DFT results

Q: What does r²SCAN give for rhombohedral CsEu(SeO4)2 (R-3)?
A: The 5p-projected electron count per Cs site in the occupied bands is 6.0, the occupied Cs 5p band centre relative to the VBM is -5.37 eV, the 5d-projected electron count per Eu site in the occupied bands is 1.1, the occupied Eu 5d band centre relative to the VBM is -3.21 eV, the 4f-projected electron count per Eu site in the occupied bands is 6.2 and the occupied Eu 4f band centre relative to the VBM is -0.74 eV.

Q: What does r²SCAN give for triclinic Ca2(Se2O5)(SeO3) (P-1)?
A: The slope of E_g versus pressure is -50.0 meV/GPa, the calculated band gap volume deformation potential is 1.81 eV, the calculated direct band gap deformation potential ∂E_g,dir/∂ln V is 2.31 eV and the bulk modulus −V(∂P/∂V) is 36.3 GPa.

Q: What does r²SCAN give for hexagonal La2AgAuGe2 (P-6m2)?
A: The 400–700 nm absorption cross section per volume of a sphere in water in the small-particle limit is 16 μm²/μm³ and the 700–1350 nm absorption cross section per volume of a sphere in water in the small-particle limit is 4.3 μm²/μm³.

Task: estimate the r²SCAN result for tetragonal LaC2 (I4/mmm).
Answer: perceptual lightness L* 82, CIELAB a* 3, CIELAB b* (+ yellow, − blue) 69 and C* value in CIELAB color space 69

Task: estimate the r²SCAN result for monoclinic Sc4CP (C2/c).
Answer: average QTAIM atomic volume of Sc 16.5 Å³, average QTAIM atomic volume of C 21.0 Å³ and average QTAIM atomic volume of P 30.0 Å³

Q: What does r²SCAN+U give for trigonal BaMnSnF6 (P3)?
A: The 5p-projected electron count per Ba site in the occupied bands is 5.9, the occupied Ba 5p band centre relative to the VBM is -10.75 eV, the 3d-projected electron count per Mn site in the occupied bands is 5.1, the occupied Mn 3d band centre relative to the VBM is -1.70 eV, the 5s-projected electron count per Sn site in the occupied bands is 1.8 and the occupied Sn 5s band centre relative to the VBM is -3.26 eV.

Task: estimate the r²SCAN result for orthorhombic perovskite TbScO3.
Answer: average QTAIM atomic volume of Tb 13.8 Å³, average QTAIM atomic volume of Sc 8.1 Å³ and average QTAIM atomic volume of O 13.2 Å³

Task: estimate the r²SCAN result for orthorhombic W2MoNiB3 (Cmcm).
Answer: W-5d N(E_F) per eV per W atom 0.47, Mo-4d N(E_F) per eV per Mo atom 0.46, Ni-3d N(E_F) per eV per Ni atom 0.36 and B-2p N(E_F) per eV per B atom 0.073

Q: What does r²SCAN give for johachidolite (CaAlB3O7)?
A: The slope of E_g versus pressure is 14.4 meV/GPa, the calculated band gap volume deformation potential is -2.83 eV, the calculated direct band gap deformation potential ∂E_g,dir/∂ln V is -2.83 eV and the bulk modulus −V(∂P/∂V) is 196 GPa.

Task: estimate the r²SCAN+U result for Mo3(PO4)4 (P21/c).
Answer: nearest-neighbour bond length d(P–O) 1.50 angstrom and nearest-neighbour bond length d(Mo–O) 1.92 angstrom

Q: What does r²SCAN give for tetragonal Ru4Pt3 (I4/mmm)?
A: The bulk elastic modulus is 302 GPa.

Q: What does r²SCAN give for cubic CoNiZnGe (F-43m)?
A: The bulk elastic modulus is 169 GPa.

Q: What does r²SCAN shifted to the HSE06 gap give for trigonal AgScS2 (P3m1)?
A: The direct absorption edge (α = 1 μm⁻¹) is 3.15 eV, the calculated absorption onset relative to the band gap is 0.58 eV, the direct absorption edge (α = 10 μm⁻¹) is 3.22 eV, the direct-transition absorption coefficient α(589 nm) is 0.00 per μm and the maximum theoretical PV efficiency for a 0.5-micrometer-thick absorber (direct absorption only) is 2.5 %.

Q: What does r²SCAN+rVV10 shifted to the HSE06 gap give for SrTbAuTe3 (Cmcm) (remark: 4f levels left out)?
A: The calculated absorption onset relative to the band gap is 0.37 eV, the direct absorption edge (α = 10 μm⁻¹) is 2.62 eV, the direct-transition absorption coefficient α(589 nm) is 5.0 per μm and the maximum theoretical PV efficiency for a 0.5-micrometer-thick absorber (direct absorption only) is 21.5 %.

Task: estimate the r²SCAN result for tetragonal Ca2PdGa12 (P4/mmm).
Answer: perceptual lightness L* 83, CIELAB a* -1, CIELAB b* (+ yellow, − blue) -1 and C* value in CIELAB color space 2

Task: estimate the r²SCAN+rVV10 result for monoclinic AgTeCl (C2/m).
Answer: 3p-projected electron count per Cl site in the occupied bands 5.6 and barycentre of the filled part of the Cl 3p band referenced to the Fermi energy -3.41 eV

Task: estimate the r²SCAN result for tetragonal Ti2WZn (P4/mmm).
Answer: plasma frequency ω_p 4.39 eV, root-mean-square Fermi velocity 3.73 ×10⁵ m/s, ρλ 9.97 ×10⁻¹⁶ Ω m², lowest Drude plasma frequency 3.63 eV, max. plasma freq. 4.73 eV and resistivity–mean free path product along the best axis 8.59 ×10⁻¹⁶ Ω m²

Q: What does r²SCAN+U give for rhombohedral Fr2KVF6 (R-3m)?
A: The mean net atomic charge of Fr from Bader analysis is 0.94 e, the mean net atomic charge of K from Bader analysis is 0.89 e, the mean net atomic charge of V from Bader analysis is 2.11 e and the mean net atomic charge of F from Bader analysis is -0.81 e.

Task: estimate the r²SCAN result for Zr4AuAlN2 (P-6m2).
Answer: ε″ (interband, 3 eV) 13 and ε″ (interband, 5 eV) 7.2

Task: estimate the HSE06 result for monoclinic Rb2Cu2PaTe4 (C2/m).
Answer: calculated band gap 1.11 eV

Q: What does r²SCAN give for LiMnIrO6 (C2)?
A: The average volume per atom is 10.6 Å³/atom.

Task: estimate the r²SCAN result for tetragonal YHf4Ir5 (P4/mmm).
Answer: calculated band gap in the presence of spin-orbit coupling 0.00 eV

Q: What does r²SCAN give for tetragonal La4Co3Al16 (P4/mmm)?
A: The enthalpy of formation is -0.39 eV/atom.

Task: estimate the r²SCAN shifted to the HSE06 gap result for orthorhombic Y4TiSi2O9F6 (Cmcm).
Answer: refractive index n_a at 589 nm 1.76, refractive index n along [010] at λ = 589 nm 1.74 and index of refraction for c-polarized light (589 nm) 1.75

Q: What does r²SCAN give for V4ZnGaC2 (P-6m2)?
A: The ε″ (interband, 3 eV) is 14 and the ε″ (interband, 5 eV) is 10.

Task: estimate the r²SCAN+U result for trigonal NaPuVF6 (P-31c).
Answer: magnitude of the Pu spin magnetic moment with spin-orbit coupling 4.28 μ_B, magnitude of the V spin magnetic moment with spin-orbit coupling 2.26 μ_B and spin contribution to the total magnetic moment with SOC 7.86 μB per formula unit

Q: What does r²SCAN give for orthorhombic Mg5Ag2In2 (Cmce)?
A: The nearest-neighbour bond length d(Mg–Ag) is 2.76 angstrom and the nearest-neighbour bond length d(Mg–In) is 2.96 angstrom.

Q: What does r²SCAN shifted to the HSE06 gap give for monoclinic KCu(HSeO3)2Cl (P2/c)?
A: The refractive index n along [010] at λ = 589 nm is 1.71, the refractive index at 589 nm nearly normal to the bc plane is 1.72 and the principal refractive index at 589 nm (axis inclined 7° to c) is 1.83.

Task: estimate the r²SCAN result for monoclinic La8CoRhAu2 (P2/m).
Answer: La-5d N(E_F) per eV per La atom 1.19, La-4f N(E_F) per eV per La atom 0.12, Co-3d N(E_F) per eV per Co atom 0.31, Rh-4d N(E_F) per eV per Rh atom 0.16 and Au-5d N(E_F) per eV per Au atom 0.074

Q: What does r²SCAN+rVV10 give for ScNpCl6 (C2/m)?
A: The magnetic moment per atom is 0.50 μB per atom.

Task: estimate the r²SCAN+rVV10 result for triclinic C13H17N7O (P-1).
Answer: nearest-neighbour bond length d(H–O) 0.99 angstrom, nearest-neighbour bond length d(H–N) 1.01 angstrom, nearest-neighbour bond length d(C–H) 1.08 angstrom, nearest-neighbour bond length d(C–N) 1.32 angstrom, N–N nearest-neighbor distance 1.37 angstrom and C–C nearest-neighbor distance 1.39 angstrom

Task: estimate the r²SCAN result for Cu2TiGa (Fm-3m) (remark: metallic, and in good metals electrons carry most of the heat).
Answer: κ_el at room temperature from the Wiedemann–Franz relation 40 W/(m·K), Pugh's ratio B/G 2.88, longitudinal elastic wave velocity (v_l) 5.38 km/s, speed of sound (transverse waves) 2.62 km/s, average acoustic velocity 2.94 km/s, Debye temperature 370 K and κ_L,min 1.1 W/(m·K)